{"compound": "In₂O₃ (cubic, Ia-3) with a substitutional Te content of 9.5×10²⁰/cm³ (3.12% of In lattice sites)", "system": "periodic neutral impurity centers of point group 3, first coordination shell of 6 O, pristine r2SCAN lattice vectors, non-SOC calculation", "method": "TASK on r2SCAN geometries", "remark": "not checked against measurements; another form is close in energy, and other methods may prefer it", "dopant scattering potential for electrons (rms matrix element times cell volume, between states 0.62 Å⁻¹ apart and 1.21 eV from the band edge) [eV Å³]": 150}